optB88-vdW//rev-vdW-DF2 predicts that Co(CO)<sub>3</sub>(NO) on Co/Si-terminated CoSi<sub>2</sub>(110) (remark: the same calculation in rev-vdW-DF2 missed its lab check on binding energies; a bond is so stretched that an adsorbate may be little more than its pieces; a ligand is bound by another atom than usual) has an adsorption Gibbs free energy ΔG<sub>ads</sub>(T, p) at T = 200 °C and p = 10 Pa, harmonic approximation of -0.92 eV, an adsorption Gibbs free energy ΔG<sub>ads</sub>(T, p) at T = 300 °C and p = 10 Pa, harmonic approximation of -0.62 eV and an adsorption Gibbs free energy ΔG<sub>ads</sub>(T, p) at T = 400 °C and p = 10 Pa, harmonic approximation of -0.32 eV.
ωB97X-D3(BJ) predicts that the gas-phase protolysis MoCp2Cl2 + HI → MoCp2ClI + HCl has a new Mo–I bond length in the first product of 2.76 angstrom, a Mayer bond order between the newly bonded Mo and I atoms in the first product of 0.98, a Hirshfeld charge q(Mo) in the first product of 0.46 e, a newly formed H–Cl bond distance in product 2 of 1.28 angstrom and a Mayer's bond order for the new hydrogen-chlorine bond in the second-listed product of 0.99.
PBEsol on HSE06 geometries gives the Al–Mn complex (Al<sub>Ga</sub>–Mn<sub>Ga</sub>) in gallium nitride (GaN) (charge q = 0, electron spin 2, symmetry ≈ Cs) a summed spin population Σρ(Al) of 0.01 electrons, a summed spin population Σρ(Ga) of 0.14 electrons, a summed spin population Σρ(Mn) of 3.56 electrons and a summed spin population Σρ(N) of 0.29 electrons.
PBEsol gives the Si vacancy on the Si-terminated (112) surface of C11b MoSi<sub>2</sub> (as-cleaved surface cell kept, top atoms shifted to the lowest minimum found) (remark: the same calculation in r2SCAN missed its lab check on pure metals' adatoms; may depend on the cell's size; this form of the face wouldn't be stable in equilibrium; may not be converged with the cell's size) an effective diffusion barrier along [11-1], formation energy plus migration barrier, stoichiometric crystal at 300 °C of 1.97 eV and a diffusion activation energy Q = E<sub>f</sub> + E<sub>m</sub> across [11-1], stoichiometric crystal at 300 °C of 1.09 eV.
PBEsol on HSE06 geometries predicts that a substitutional Sr impurity at the Ga site in β-gallium oxide (charge +2, spin 3/2, on the Ga site with 6 O at a mean 2.00 Å, about Cs symmetry, nucleus: Sr with 7 O at 2.33 to 2.76 Å, part of the defect, 2.38 Å from the atom with the most spin) (remark: a lower, rearranged state exists; a state with opposed spins is lower; the ground state is unsure; the isotropic part lacks core polarization) has an isotropic hyperfine interaction constant A<sub>iso</sub> for ⁸⁷Sr of -1.01 MHz and an axial hyperfine constant b(⁸⁷Sr) (with A∥ = a + 2b) of -1.57 MHz.
HSE06 predicts that a substitutional Pd impurity at the Al site in ordered In<sub>0.25</sub>Al<sub>0.75</sub>As (P-43m, #215) (ordered alloy) has a d<sub>NN</sub>(Pd–As) at q = +1 of 2.45 angstrom, a palladium displacement from the lattice site in the +1 charge state of 0.08 angstrom, a d<sub>NN</sub>(Pd–As) at q = 0 of 2.44 angstrom, a palladium displacement from the lattice site in the 0 charge state of 0.16 angstrom, a d<sub>NN</sub>(Pd–As) at q = -1 of 2.48 angstrom and a palladium displacement from the lattice site in the -1 charge state of 0.05 angstrom.
r²SCAN with half a core hole gives an O atom (neighbours Ga at 1.78 Å (which has 4 O), Ga at 1.80 Å (4 O); 3.77 Å from the defect) at an O vacancy (charge 0; the missing O was bonded to 1 In and 2 Ga; nearest metals Ga at 1.4 Å, Ga at 1.5 Å, In at 3.3 Å, In at 3.4 Å and Ga at 3.5 Å) in amorphous mixed oxide of indium, gallium and zinc in the atomic proportions 1:2:1 (1 eV smearing, energy calibration from the experimental ZnO peak position) (remark: such values missed their lab check; a learned potential made the glass; includes a lasting rearrangement of the glass) an oxygen K-edge photoabsorption onset (defined by σ reaching 0.25 Mb) of 531.90 eV, an E<sub>centroid</sub> (O K-edge XAS, 528–548 eV) of 539.00 eV, a position of the 1st of 4 absorption peaks at the O K edge of 534.7 eV, an energy of the 2nd of 4 peaks in the O K-edge XANES of 537.9 eV, an energy of the 3rd of 4 peaks in the O K-edge XAS spectrum of 544.2 eV and an O K-edge NEXAFS peak position (4th of 4) of 546.8 eV.
r²SCAN on r²SCAN+rVV10 geometries gives a Si atom (bonded to 2 H and 2 Cl) of intact adsorbed SiH2Cl2 on bare a-Al<sub>2</sub>O<sub>3</sub> (coverage 0.90 × 10¹⁴ cm⁻²) (remark: one small patch, and a learned potential made the glass; at best metastable, as a reacted form is lower) a ground-state Bader charge of Si of 2.73 e, a Bader charge of Si with the core hole (hole charge included) of 1.93 e and a Bader electrons gained by the adsorbate upon core-hole creation (overestimates the charge transfer) of 0.12.
PBEsol on HSE06 geometries gives Ta on Hf's site next to Zr on Hf's site in HfO2 (Pca21) (charge -1, spin 1, about C1 symmetry, nucleus: Ta with 7 O at 2.12 to 2.30 Å, part of the defect and with the most spin) (remark: the electron may be partly the host's own) a Voronoi spin population of the atom of 1.091 electrons.
HSE06 on r²SCAN geometries gives an In atom (neighbours O at 2.03, 2.15, 2.24, 2.35 and 2.53 Å; H at 1.88 Å; nearest metal Zn at 3.10 Å; 1.86 Å from the defect) at an O vacancy holding one H (charge +1; as H on metal; the missing O was bonded to 2 In and 1 Ga; nearest metals In at 1.9 Å, In at 2.1 Å, Ga at 2.8 Å, Zn at 3.3 Å and Ga at 3.4 Å) in amorphous mixed oxide of indium, gallium and zinc in the atomic proportions 1:3:2 (remark: such values missed their lab check, which had only other elements; a learned potential made the glass) a ¹¹⁵In C_Q of -284 MHz and a quadrupolar asymmetry of 0.41.
r²SCAN molecular dynamics predicts that the recoil ejection of Al from the surface of initially clean Al(110) with 6.7 Cl atoms added per nm² (kick along the outward normal to the Al atom, which has 7 Al-Al and 2 Al-Cl bonds to the surface and lies 2.08 Å below the highest atom, 0.90 nm² cell at 0 K, one trajectory after a recoil of 8.192 eV, the departing fragment being the kicked atoms with any ligands that hung on them, less any that have broken away) has a force opposing the fragment's departure at 143.04 fs of -0.01 eV/Å, a force opposing the fragment's departure at 162.52 fs of 0.23 eV/Å and a force opposing the fragment's departure at 188.38 fs of -3.56 eV/Å.
r²SCAN predicts that an O atom (bonded to 1 In, 1 Ga and 2 Zn; 3.14 Å from the defect) at an O vacancy holding one H (charge -1; as H on metal; the missing O was bonded to 1 In and 2 Zn; nearest metals Zn at 1.8 Å, Zn at 2.0 Å, In at 2.1 Å, In at 3.3 Å and Ga at 3.4 Å) in amorphous mixed oxide of indium, gallium and zinc in the atomic proportions 3:1:2 (remark: not checked against measurements; a learned potential made the glass; it may ionize in a larger cell; metals trap two of the electrons, and in HSE06 such forms are almost never as stable as charge +1; without the cell's charged background, about 0.2 eV higher per unit of positive charge; with the core hole its sign may differ) has a ΔE<sub>B</sub>(O 1s, initial state) with respect to the pristine-film O average of 0.47 eV and an O 1s binding energy shift in the initial-state approximation, relative to the same atom without the defect of 0.03 eV.
optB88-vdW//rev-vdW-DF2 gives the reaction Si3H8* + Cl* → SiH3SiH2SiH2* + HCl* on Si-terminated PtSi(011) (axes b < a < c) precovered with 6.3 Cl per nm² (1.58 nm² cell) (remark: the same calculation in rev-vdW-DF2 missed its lab check on clean surfaces' barriers; the layer rearranges into a higher form than its reference, and a lower one may exist) an activation energy E<sub>a</sub> (reference: reactants adsorbed separately) of 1.80 eV.
r²SCAN+rVV10 predicts that one H2 molecule on free-standing monolayer 1H-MoS2 with a vacancy of one Mo and three of its S neighbours (cut from the upper face) (in its physisorption well on the upper side) (remark: the defect has reconstructed, with an atom moved to another site) has a height of its centre of mass above the sheet's mid-plane of 3.26 Å, a lateral distance of the center of mass from the defect center of 1.78 angstrom, a molecular tilt angle relative to the sheet normal of 81 deg, a Bader charge of the molecule of 0.00 e, a shortest H(molecule)–S(sheet) distance of 3.25 angstrom and a shortest H(molecule)–Mo(sheet) distance of 3.74 angstrom.
r²SCAN ΔSCF gives the Ta–H complex (Ta<sub>Hf</sub>–H<sub>i</sub>) in ordered Hf<sub>0.5</sub>Zr<sub>0.5</sub>O<sub>2</sub> (Pc, #7) (polar orthorhombic phase, Hf and Zr in alternate (001) planes, charge -2, atom: Ta with 1 H at 1.79 Å and 6 O at 2.07 to 2.27 Å, part of the defect) (remark: such values missed their lab check, which had only other elements; the frozen core may make Ta's shifts 10 to 20% too large) a Ta 4f BE shift referenced to the tantalum-on-hafnium defect with charge +1 of -2.64 eV, an initial-state term of ΔE<sub>B</sub>(Ta 4f) (reference: Ta on the Hf site, defect charge +1) of -2.11 eV and a Ta 4f XPS shift due to final-state effects (referenced to tantalum substituting for hafnium in the +1 charge state) of -0.53 eV.
LAK on r²SCAN geometries gives an O atom (bonded to 1 In, 1 Ga and 2 Zn at 1.84 to 2.33 Å) in amorphous mixed oxide of indium, gallium and zinc in the atomic proportions 1:1:2 (pristine, quenched model 8) (remark: such values missed their lab check; a learned potential made the glass; the sign means little, as η is near 1) a ¹⁷O quadrupole coupling constant (C_Q) of -3.20 MHz.
r²SCAN gives an In atom (bonded to 6 O; 3.34 Å from the defect) at an O vacancy holding two H (charge +2; as one H on metal and a hydroxyl; the missing O was bonded to 1 In and 2 Ga; nearest metals Ga at 1.8 Å, Ga at 2.0 Å, In at 2.6 Å, In at 3.3 Å and In at 3.3 Å) in amorphous In-Ga mixed oxide with a molar In-to-Ga ratio of 2:1 (remark: such values missed their lab check, which had only other elements; a learned potential made the glass; includes a lasting rearrangement of the glass) a ¹¹⁵In C_Q of 122 MHz and a quadrupolar asymmetry of 0.12.
RPBE//r²SCAN+rVV10 predicts that the reaction Sn(acnac)* + 3 F* → Sn vacancy + SnF3(acnac)(g) (acnac = 4-iminopent-2-en-2-olate) at a top Sn atom (originally bonded to 5 O and 1 F) on rutile-structured SnO<sub>2</sub>(110) after surface fluorination to 9.3 F/nm² (in-plane supercell area: 1.29 nm2) (remark: not checked against measurements; a state may be metastable; sensitive to the slab's thickness) has an E<sub>des</sub>(etch product) of 1.18 eV.
HSE06-D3(BJ)//r²SCAN+rVV10 gives the reaction GeH4(g) + H* → GeH3* + H2(g) (exchange with a surface group; the molecule's Ge atom gives one of its own H atoms to the leaving group, and takes the surface's) at a surface N atom on AlN (000-1) surface, H-covered (three in four outer atoms covered by H, A = 1.00 nm²) (remark: not checked against measurements) a reactant adsorption energy (negative if bound) of -0.44 eV, an energy of the separated products relative to the separated reactants of -0.07 eV, an E(adsorbed products before desorption) − E(separated reactants) of -0.20 eV and a ΔE<sub>des</sub> (gaseous product) of 0.13 eV.
HSE06 predicts that a substitutional Re impurity at the Zn site in zinc orthostannate (Zn<sub>2</sub>SnO<sub>4</sub>) (P4<sub>1</sub>22, #91) (site 4a, first coordination shell 6 × O, average site–O distance 2.13 Å) has a PL FWHM (300 K, electron capture, initial charge +3) of 0.71 eV.
RPBE ΔSCF on r²SCAN+rVV10 geometries gives a surface Si atom (bonded to 4 Ni and Si, and to O of the adsorbate; level with the adsorbate-free surface's top heavy atom) beside intact adsorbed SiMe3(OH) on clean (010)-oriented NiSi surface (Pnma convention, b shorter than a and c) (coverage 0.89 × 10¹⁴ cm⁻²) (remark: its lab check passed, but had no case like this; the thin slab distorts; the surface is metastable, as it has a lower form) a BE(Si 2p3/2) relative to the Fermi edge with single-line experimental calibration of 100.12 eV and a Si 2p3/2 binding energy shift relative to the substrate peak of 0.45 eV.
ωB97M-V/C-PCM//B3LYP-D4 gives the aqueous F⁻ etch step on SiN_x (cage cluster Si<sub>4</sub>(NH)<sub>6</sub>, Si-N bond broken at corner SiF-NH, other corners H-passivated) (plus 3 explicit H2O, etchant conc. 1 M, proceeding associatively) (remark: this method missed its lab check) a relative free energy of the second transition structure (H transfer) at 25 °C, with the sum of the isolated reactants set to zero of 37.3 kJ/mol and a Gibbs free energy of the third intermediate (adduct) relative to the separated reactants at 25 °C of 37.7 kJ/mol.
optB88-vdW on rev-vdW-DF2 geometries gives an ordered monolayer of the amine C6H7N (R-NH2 → RNH2*, R = phenyl) on uncoated ZrN(100) substrate (surface density 3.18 molecules per nm², 1 in each cell) (remark: not checked against measurements; noisy by about 0.05 eV) a WF of the uncoated surface of 2.70 eV.
r²SCAN on HSE06 geometries predicts that the Zr–O complex (Zr<sub>Si</sub>–O<sub>i</sub>) in quartz (silica) (P3<sub>2</sub>21, #154) (charge state +1, total spin 1/2, approximate point group C1) has a summed spin population Σρ(O) of 1.00 electrons, a summed spin population Σρ(Si) of 0.00 electrons and a summed spin population Σρ(Zr) of -0.01 electrons.